ordered InGa₀.₅Al₀.₅O₃ (R3, rhombohedral) was studied in HSE06@PBE, where its calculated widest gap near the Fermi level equals 3.736 eV and its calculated gap between filled and empty levels equals 3.736 eV. Within r2SCAN, a CoFe(0 0 1) slab (P2/c, monoclinic) (3.4 Å film) (remark: doubtful: it includes the strain energy of another functional's geometry) is found to have a surface energy of 2.68 J/m2. ordered In₀.₆₂₅Ga₀.₂₅Al₀.₁₂₅P (Pm, monoclinic) was studied in PBEsol, where its hole mass (harmonic mean over directions) equals 0.174 m_e. Within HSE06, a free-standing 2D crystal of BN (boron nitride) is found to have an ionization energy of 6.56 eV. A Ge_Si center (site 1 of 2) in Sr₃LaSi₈ (R32, rhombohedral) (1 in 16) was studied in r2SCAN, where its substitution energy equals -0.09 eV. ordered Al₀.₇₅In₀.₂₅N (P-43m, cubic) was studied in PBEsol, where its lattice constant a equals 4.525 Å. Within PBE, the (1 1 0) facet of stishovite (silicon(IV) oxide) (12.0 Å film) is found to have a mean distance to the nearest neighbour of 1.739 Å, a distance between the film's outermost nuclei of 11.44 Å and a shortest distance between two atoms of 1.678 Å. P substituting for Si (site 1 of 3) in 6H-SiC (P63mc) (5.56% P) was studied in PBE, where its lattice constant a equals 3.090 Å, its lattice constant c equals 15.14 Å, its mean distance from the doped site to its 4 nearest neighbours equals 1.830 Å and its change in volume per atom equals -0.579 %.